Computed values

amorphous form of InGaZnO₄, Ga atom (bonded to 4 O; 3.93 Å from the defect) at an O vacancy (charge 0; the missing O was bonded to 1 In, 1 Ga and 2 Zn; nearest metals Ga at 1.5 Å, Zn at 1.7 Å, In at 2.3 Å, Zn at 2.6 Å and Zn at 3.3 Å) | LAK on r²SCAN geometries (remark: such values missed their lab check; a learned potential made the glass; the sign means little, as η is near 1) | gallium-71 quadrupolar coupling C_Q -12.2 MHz
amorphous In-Ga-Zn oxide (In:Ga:Zn = 2:2:1), Ga atom (bonded to 4 O; 2.32 Å from the defect) at interstitial H (charge +1; as a hydroxyl; nearest metals Ga at 2.3 Å, Ga at 2.4 Å, Ga at 2.6 Å, Zn at 2.7 Å and In at 2.7 Å) | LAK on r²SCAN geometries (remark: such values missed their lab check; a learned potential made the glass) | gallium-71 quadrupolar coupling C_Q 19.2 MHz
a-InGaO (In:Ga = 1:2), Ga atom (bonded to 4 O at 1.83 to 1.98 Å), pristine structure from quench run 2 | LAK on r²SCAN geometries (remark: such values missed their lab check; a learned potential made the glass) | gallium-71 quadrupolar coupling C_Q 28.1 MHz
In-Ga-Zn oxide (amorphous, 3:1:2 metal atomic ratio), Ga atom (bonded to 5 O; 3.82 Å from the defect) at an O vacancy (charge +2; the missing O was bonded to 3 In and 1 Zn; nearest metals In at 2.4 Å, In at 2.5 Å, In at 2.6 Å, Zn at 2.8 Å and In at 3.5 Å) | LAK on r²SCAN geometries (remark: such values missed their lab check; a learned potential made the glass) | gallium-71 quadrupolar coupling C_Q -13.4 MHz
In-Ga-Zn oxide (amorphous, 4:1:1 metal atomic ratio), Ga atom (bonded to 4 O; 2.60 Å from the defect) at an O vacancy (charge +2; the missing O was bonded to 3 In and 1 Ga; nearest metals In at 2.2 Å, In at 2.4 Å, Ga at 2.6 Å, In at 2.8 Å and In at 3.8 Å) | HSE06 on r²SCAN geometries (remark: such values missed their lab check; a learned potential made the glass) | gallium-71 quadrupolar coupling C_Q 26.6 MHz
a-InGaO (In:Ga = 2:1), Ga atom (bonded to 6 O at 1.90 to 2.13 Å), pristine structure from quench run 2 | r2SCAN meta-GGA (remark: such values missed their lab check; a learned potential made the glass) | gallium-71 quadrupolar coupling C_Q 8.7 MHz | electric-field-gradient (EFG) asymmetry η 0.47
a-InGaO (In:Ga = 1:5), Ga atom (neighbours O at 1.80, 1.85 and 1.93 Å; H at 1.59 Å; nearest metal Ga at 2.72 Å; 1.59 Å from the defect) at an O vacancy holding one H (charge +1; as H on metal; the missing O was bonded to 3 Ga; nearest metals Ga at 1.8 Å, Ga at 2.2 Å, Ga at 2.3 Å, Ga at 2.8 Å and Ga at 3.4 Å) | LAK on r²SCAN geometries (remark: such values missed their lab check; a learned potential made the glass) | gallium-71 quadrupolar coupling C_Q -22.8 MHz | electric-field-gradient (EFG) asymmetry η 0.69
In-Ga-Zn oxide (amorphous, 1:3:6 metal atomic ratio), Ga atom (bonded to 5 O; 3.67 Å from the defect) at an O vacancy holding two H (charge 0; as two H on metals; the missing O was bonded to 1 In, 1 Ga and 2 Zn; nearest metals Ga at 1.8 Å, Zn at 1.8 Å, Zn at 2.5 Å, In at 2.9 Å and Zn at 3.5 Å) | r2SCAN meta-GGA (remark: such values missed their lab check; a learned potential made the glass; includes a lasting rearrangement of the glass) | gallium-71 quadrupolar coupling C_Q -20.4 MHz | electric-field-gradient (EFG) asymmetry η 0.80
amorphous Ga2O3, Ga atom (bonded to 5 O; 3.79 Å from the defect) at an O vacancy holding two H (charge +2; as one H on metal and a hydroxyl; the missing O was bonded to 4 Ga; nearest metals Ga at 1.8 Å, Ga at 2.1 Å, Ga at 2.2 Å, Ga at 2.4 Å and Ga at 3.3 Å) | r2SCAN meta-GGA (remark: such values missed their lab check; a learned potential made the glass) | gallium-71 quadrupolar coupling C_Q 16.4 MHz | electric-field-gradient (EFG) asymmetry η 0.27
In-Ga-Zn oxide (amorphous, 1:2:1 metal atomic ratio), Ga atom (bonded to 4 O at 1.83 to 1.89 Å), pristine structure from quench run 3 | LAK on r²SCAN geometries (remark: such values missed their lab check; a learned potential made the glass) | gallium-71 quadrupolar coupling C_Q 18.8 MHz
a-InGaO (In:Ga = 1:1), Ga atom (neighbours O at 1.82, 1.82 and 1.97 Å; H at 1.54 Å; nearest metal Ga at 2.91 Å; 1.54 Å from the defect) at an O vacancy holding two H (charge 0; as two H on metals; the missing O was bonded to 1 In and 2 Ga; nearest metals Ga at 1.9 Å, Ga at 2.0 Å, In at 2.2 Å, In at 3.5 Å and Ga at 3.7 Å) | r2SCAN meta-GGA (remark: such values missed their lab check; a learned potential made the glass) | gallium-71 quadrupolar coupling C_Q 31.2 MHz | electric-field-gradient (EFG) asymmetry η 0.20
amorphous Ga-Zn oxide (Ga:Zn = 5:1), Ga atom (bonded to 4 O; 3.49 Å from the defect) at interstitial H (charge -1; as a hydroxyl; nearest metals Ga at 2.4 Å, Ga at 2.6 Å, Ga at 2.6 Å, Ga at 2.8 Å and Zn at 2.8 Å) | LAK on r²SCAN geometries (remark: such values missed their lab check; a learned potential made the glass; it may ionize in a larger cell; metals trap two of the electrons, and in HSE06 such forms are almost never as stable as charge +1; includes a lasting rearrangement of the glass) | gallium-71 quadrupolar coupling C_Q -9.7 MHz
In-Ga-Zn oxide (amorphous, 4:2:3 metal atomic ratio), Ga atom (with a share of the trapped electrons; neighbours O at 1.85, 1.96 and 1.98 Å; nearest metal Zn at 2.46 Å; 2.91 Å from the defect) at an O vacancy holding one H (charge -1; as H on metal; the missing O was bonded to 2 In and 1 Ga; nearest metals In at 1.9 Å, In at 2.1 Å, Ga at 2.9 Å, In at 3.1 Å and Ga at 3.2 Å) | HSE06 on r²SCAN geometries (remark: such values missed their lab check; a learned potential made the glass; it may ionize in a larger cell; metals trap two of the electrons, and in HSE06 such forms are almost never as stable as charge +1; includes a lasting rearrangement of the glass) | gallium-71 quadrupolar coupling C_Q 29.2 MHz | electric-field-gradient (EFG) asymmetry η 0.64
In-Ga-Zn oxide (amorphous, 2:1:1 metal atomic ratio), Ga atom (bonded to 4 O; 3.76 Å from the defect) at interstitial H (charge -1; as H on metal; nearest metals Zn at 1.6 Å, In at 1.8 Å, In at 3.2 Å, In at 3.4 Å and Ga at 3.5 Å) | r2SCAN meta-GGA (remark: such values missed their lab check; a learned potential made the glass; usually not the lowest form at this charge; includes a lasting rearrangement of the glass) | gallium-71 quadrupolar coupling C_Q -7.9 MHz | electric-field-gradient (EFG) asymmetry η 0.22
In-Ga-Zn oxide (amorphous, 3:2:1 metal atomic ratio), Ga atom (bonded to 4 O; 3.70 Å from the defect) at an O vacancy (charge 0; the missing O was bonded to 2 In and 2 Ga; nearest metals In at 1.9 Å, Ga at 2.2 Å, In at 2.3 Å, Ga at 2.4 Å and In at 2.9 Å) | r2SCAN meta-GGA (remark: such values missed their lab check; a learned potential made the glass) | gallium-71 quadrupolar coupling C_Q 23.5 MHz | electric-field-gradient (EFG) asymmetry η 0.43
a-GaZnO (Ga:Zn = 2:1), Ga atom (neighbours O at 1.82, 1.88 and 1.94 Å; H at 1.58 Å; nearest metal Zn at 2.88 Å; 1.58 Å from the defect) at interstitial H (charge -1; as H on metal; nearest metals Ga at 1.6 Å, Ga at 1.9 Å, Ga at 2.6 Å, Zn at 2.7 Å and Zn at 3.2 Å) | r2SCAN meta-GGA (remark: such values missed their lab check; a learned potential made the glass; usually not the lowest form at this charge; the sign means little, as η is near 1) | gallium-71 quadrupolar coupling C_Q 26.9 MHz | electric-field-gradient (EFG) asymmetry η 0.92
In-Ga-Zn oxide (amorphous, 2:1:2 metal atomic ratio), Ga atom (bonded to 4 O at 1.83 to 1.92 Å), pristine structure from quench run 4 | r²SCAN with semicore states (remark: such values missed their lab check; a learned potential made the glass) | gallium-71 quadrupolar coupling C_Q 13.7 MHz
In-Ga-Zn oxide (amorphous, 2:3:1 metal atomic ratio), Ga atom (bonded to 4 O at 1.83 to 1.87 Å), pristine structure from quench run 2 | HSE06 on r²SCAN geometries (remark: such values missed their lab check; a learned potential made the glass) | gallium-71 quadrupolar coupling C_Q 8.1 MHz
In-Ga-Zn oxide (amorphous, 1:1:2 metal atomic ratio), Ga atom (bonded to 4 O at 1.82 to 1.87 Å), pristine structure from quench run 5 | LAK on r²SCAN geometries (remark: such values missed their lab check; a learned potential made the glass; the sign means little, as η is near 1) | gallium-71 quadrupolar coupling C_Q -7.7 MHz
In-Ga-Zn oxide (amorphous, 3:1:1 metal atomic ratio), Ga atom (bonded to 4 O; 3.13 Å from the defect) at interstitial H (charge +1; as a hydroxyl; nearest metals Zn at 2.4 Å, Zn at 2.4 Å, In at 2.6 Å, Zn at 2.8 Å and Zn at 2.9 Å) | HSE06 on r²SCAN geometries (remark: such values missed their lab check; a learned potential made the glass) | gallium-71 quadrupolar coupling C_Q 16.1 MHz